{"compound": "CoFe", "space_group": "Cmmm", "experiment": "CoFe (Pm-3m): saturation moment per atom 2.4 μB (nearly complete atomic order)", "method": "LDA", "magnetic moment per atom [μ_B/atom]": 2.2}
{"compound": "SbVSe4", "space_group": "P2/m, No. 10", "system": "two-dimensional (2D) nanosheet, 2-layer-thick film", "method": "PBE+D3(BJ)", "remark": "doubtful: the cells may differ in a second way, such as a distortion that only some of them made, so their differences needn't come from the stated change", "magnetic moment per atom [μ_B/atom]": 0.1}
{"compound": "CrPtTe2", "space_group": "P-3m1, No. 164", "system": "(11-20) slab, film 8.3 angstroms in thickness", "method": "LDA", "magnetic moment per atom [μ_B/atom]": 0.7}
{"compound": "MnZn", "space_group": "Pm-3m, No. 221", "system": "(110) slab, film 8.5 angstroms in thickness", "method": "PBE", "remark": "not the ground state", "magnetic moment per atom [μ_B/atom]": 1.6}
{"compound": "RuCo2", "system": "(100) thin film, ~9 Å slab cut parallel to {10-12} of the hexagonal parent structure, with Al occupying the outermost Co sites", "method": "LDA", "magnetic moment per atom [μ_B/atom]": 0.3}
{"compound": "RuCoNi", "space_group": "P3m1", "system": "(11-20) surface, 5.1 Å film", "method": "r²SCAN", "magnetic moment per atom [μ_B/atom]": 1.2}
{"compound": "Mn2ZnAl", "space_group": "P4/mmm, No. 123", "system": "(110) slab, film 7.7 angstroms in thickness", "method": "PBEsol", "magnetic moment per atom [μ_B/atom]": 1.5}
{"compound": "rutile VO2", "method": "HSE06", "magnetic moment per atom [μ_B/atom]": 0.3}